* Cr7PrTbP4 [Pmn21, orthorhombic]: PBE E_form -0.53 eV atom⁻¹
* Mn2PI [R-3m, rhombohedral]: AM05 (remark: not the ground state; doubtful: it includes the strain energy of another functional's geometry) E_form -0.07 eV atom⁻¹
* GaSe, sheet: LAK E_form -0.69 eV atom⁻¹
* Ag3Co3Fe2 [P4mm, tetragonal]: LDA (remark: doubtful: it includes the strain energy of another functional's geometry) E_form 0.28 eV atom⁻¹
* Al2Y3InN6 [P3m1, trigonal]: PBEsol (remark: doubtful: it includes the strain energy of another functional's geometry) E_form -1.11 eV atom⁻¹
* SrScGeH [P-6m2]: PET-OMat-S+D3(BJ) (machine-learned potential) E_form -0.62 eV atom⁻¹
* BaSrZrGeO6 [F-43m]: LDA (remark: doubtful: it includes the strain energy of another functional's geometry) E_form -3.21 eV atom⁻¹
* Ga4TeSe3 [P3m1, trigonal]: PET-OMat-S+D3(BJ) (machine-learned potential) E_form -0.48 eV atom⁻¹
* rutile hafnia: rVV10 (remark: doubtful: it includes the strain energy of another functional's geometry) E_form -3.74 eV atom⁻¹; vs lab value: HfO2 (phase not stated): formation enthalpy -273.6 kcal/mol, or -3.955 eV/atom (298.15 K, combustion calorimetry)
* Cr2WTiC2 [P4mm, tetragonal]: PBEsol E_form -0.34 eV atom⁻¹
* Pb2HfBa3O9 [P4/mmm, tetragonal]: PBEsol E_form -2.36 eV atom⁻¹
* Zn6Eu12Ge [Im-3, cubic]: PBE+U E_form -0.19 eV atom⁻¹
* B3PAsSb [P3m1]: LDA E_form 0.06 eV atom⁻¹
* antiperovskite lithium oxybromide: PBE+D3 E_form -1.88 eV atom⁻¹
* FeCo2Ni [Pmm2]: RPBE (remark: doubtful: it includes the strain energy of another functional's geometry) E_form -0.02 eV atom⁻¹
* HgZn5STe5 [Cm, monoclinic]: PBEsol E_form -0.37 eV atom⁻¹